Calculated properties

Calculations on an O atom (bonded to 2 Ga and 2 Zn at 1.92 to 2.14 Å) in a-InGaZnO (In:Ga:Zn = 1:3:2) (defect-free, quenched sample 8) with LAK on r²SCAN geometries (remark: such values missed their lab check; a learned potential made the glass) yield a quadrupole coupling C_Q of ¹⁷O of 2.46 MHz.
With harmonic transition-state theory on rev-vdW-DF2, we obtain for the reaction Al(CH3CH(CH2)CH3)3* + ZrI4* → Al(CH3CH(CH2)CH3)3I* + ZrI3* on Al-terminated D023-ZrAl3(110) (remark: this method missed its lab check on barriers; an adsorbate has partly split; only an estimate, as no saddle converged; a reactant or product has no intact minimum) a log10 of the backward rate constant in s⁻¹ (300 °C, per site at unit coverages) of 5.9.
With DFT-HSE06, we obtain for a dangling bond on a Ga atom bonded to three N, with S added, near the interface of Si₃N₄ on the polar orientations of GaN (0.6 Å into the GaN from interface 1, the Ga face, (0001), of GaN against Si3N4) (remark: one site in one model; the site was built around H, so may be tight; a lower structure may be missing; the passivant also bonds to other atoms; its rebonding leaves an atom further out short of a bond; not checked against measurements) a passivation reaction energy (negative if exothermic) exchanging atoms with orthorhombic S8 (Fermi level at mid-gap of GaN) of 0.72 eV and a passivation reaction energy (negative if exothermic) from H2S, releasing H2 (Fermi level at mid-gap of GaN) of 1.14 eV.
With r²SCAN with HSE06 band edges, we obtain for Pt on Zr's site in HfZrO4 (P-1) (an ordered alloy, in the growth that favours it most, with chemical potentials relative to the elements of 0 eV for Pt and -9.04 eV for Zr) (remark: an unsure finite-size correction; not checked against measurements) a formation energy with Fermi level at valence band top (charge -4) of 16.37 eV.
Calculations on an O vacancy with 2 N in place of 2 O beside it near the interface of amorphous HfO2 on monolayer WS2 (1.1 Å into the amorphous HfO2 from interface 1) with HSE06+D3(BJ) (remark: one site in one model; a metastable level; involves a charge at which two N have bonded as N2 or its anion; a nearby site is lower; a lower state of another sort isn't counted; includes a wider rearrangement of the stack; this method missed its lab check) yield a transition level above valence band of monolayer WS2 (+3/+2) of 1.32 eV.
With a mean-field microkinetic model on optB88-vdW//rev-vdW-DF2 (worse than guessing on published processes), we obtain for Pt thermal ALD on Pt(111) with Pt(acac)2 as precursor, HI as first co-reactant and H₂ as second co-reactant (doses: 10 Pa for 2 s then 100 Pa for 10 s then 100 Pa for 10 s, with 5 s purges, acac: acetylacetonate) (remark: this model missed its lab check; the model has no sink for the precursor's carbon, so any that stays limits growth; self-limited growth, with solid C favoured) a net Pt growth per cycle (100 °C) of 1.4 atoms/nm² and a net Pt growth per cycle (200 °C) of 1.9 atoms/nm².
Calculations on substitutional Si on the Al site at the Al-core 90° Shockley partial in aluminium arsenide (AlAs) (F4̄3m, #216) (Burgers vector 1/6⟨112⟩, line along ⟨110⟩, glide plane (111), core structure: glide set, with the double-period reconstruction, one defect per 16.1 Å of line) with DFT-r2SCAN yield a distance from Si to its nearest atom (at the core, charge +1) of 2.38 Å, a Löwdin charge of Si (at the core, charge +1) of 0.22 e, a distance of its best site from the core's centre (charge +1) of 1.1 Å and an excess Voronoi volume of its best site in the clean core (charge +1) of 1.8 %.
Calculations on the band of the bend of OH bonded to two Hf (the 6th highest in wavenumber of 7 such; 2 modes per cell) at the reacting site before the step O-H* + O-Hf(OH)3* → (O)2Hf(OH)2* + H2O (earlier: HfCl4 binds at O-H and loses Cl as HCl, then H2O replaces the grafted group's Cl with OH, releasing HCl (three times)) on (1̄11) facet of monoclinic HfO₂ hydroxylated to 2.3 terminal and 2.3 bridging OH sites per nm² (1.3 nm² cell) with r²SCAN+rVV10 (remark: such values missed their lab check in r2SCAN+rVV10) yield a harmonic wavenumber of the band's lowest mode of 620 cm-1 and a harmonic wavenumber of the band's highest mode of 641 cm-1.
With DFT-r2SCAN, we obtain for a N–F defect pair (N_O–F_O) in tetragonal germanium oxide (charge 0, C2v symmetry, atom: the defect's F, with 3 Ge as neighbours) a single-atom (Einstein) wavenumber (stiffest axis, with all other atoms held) of 455 cm-1, a single-atom (Einstein) wavenumber (middle axis, with all other atoms held) of 318 cm-1 and a single-atom (Einstein) wavenumber (softest axis, with all other atoms held) of 259 cm-1.
With r²SCAN on r²SCAN+rVV10 geometries, we obtain for a surface Ge atom (bonded to O and 2 Ge, and to O of the adsorbate; 1.6 Å below the adsorbate-free surface's top heavy atom) beside reacted N2O (split into N2 (with no bond to the surface) and O (on Ge)) on Ge(100)-(2×1), with one OH and one H on each dimer, and every OH on the same side of the row (coverage 0.78 per nm²) (remark: other products may be lower) a Bader charge of Ge (ground state) of 1.24 e and a Bader charge of Ge (with the core hole, counting its charge) of 1.16 e.
Calculations on the Ta interstitial (Taᵢ) in magnesium aluminium oxide spinel with DFT-HSE06 yield a distance from the Ta atom to its nearest neighbour, O (charge -1) of 1.87 Å and a distance from the Ta atom to its nearest neighbour, O (charge -2) of 1.98 Å.
With LAK on r²SCAN geometries, we obtain for an O atom (bonded to 2 In and 2 Zn at 1.91 to 2.18 Å) in amorphous In-Ga-Zn oxide (In:Ga:Zn = 1:1:4) (defect-free, quenched sample 5) (remark: such values missed their lab check; a learned potential made the glass; the sign means little, as η is near 1) a quadrupole coupling C_Q of ¹⁷O of -2.16 MHz.
Calculations on one Sc atom on a free-standing octahedral (1T) HfS₂ monolayer missing one S atom from the upper face and a nearest S atom from the lower face (at the transition state for passing through) with r²SCAN+rVV10 yield a distance from the sheet's mid-plane of 0.94 Å, a Bader charge of Sc of 1.58 e, a shortest Sc-S distance of 2.46 Å, a shortest Sc-Hf distance of 2.88 Å and a deformation energy of the sheet of 2.83 eV.
Calculations on an O atom (neighbours Zn at 1.90 Å (which has 3 O), In at 2.11 Å (5 O), In at 2.14 Å (6 O), In at 2.46 Å (6 O); 2.28 Å from the defect) at an O vacancy (charge +2; the missing O was bonded to 2 In and 1 Zn; nearest metals In at 2.3 Å, Zn at 2.4 Å, In at 2.6 Å, Zn at 2.9 Å and In at 3.1 Å) in a-InGaZnO (In:Ga:Zn = 4:1:1) (1 eV broadening, energy scale calibrated to ZnO's measured peak) with r²SCAN with a full core hole (remark: not checked against measurements; a learned potential made the glass) yield a peak cross-section of the O K-edge absorption (1st of 3 peaks) of 0.91 Mb, a peak cross-section of the O K-edge absorption (2nd of 3 peaks) of 0.88 Mb and a peak cross-section of the O K-edge absorption (3rd of 3 peaks) of 0.37 Mb.
Calculations on the complex of RuClF₄ with TiCl₃F formed when RuF₅ and TiCl₄ exchange ligands in the gas phase (quartet) with ωB97X-D3(BJ) yield a Ru-F distance (bond that the reaction breaks) of 4.38 Å, a Ru-F Mayer bond order (bond that the reaction breaks) of 0.00, a Ti-Cl distance (bond that the reaction breaks) of 4.95 Å, a Ti-Cl Mayer bond order (bond that the reaction breaks) of 0.00, a Ru-Cl distance (bond that the reaction forms) of 2.18 Å and a Ru-Cl Mayer bond order (bond that the reaction forms) of 1.19.
Calculations on a Sr atom occupying an Al lattice site (Sr_Al) in ordered In₀.₂₅Al₀.₇₅As (P4̄3m, #215) (an ordered alloy) with DD-RSH-CAM yield a distance from the Sr atom to its nearest neighbour, As (charge 0) of 2.89 Å, a displacement of the Sr atom from the lattice site (charge 0) of 0.50 Å, a distance from the Sr atom to its nearest neighbour, As (charge -1) of 2.86 Å and a displacement of the Sr atom from the lattice site (charge -1) of 0.09 Å.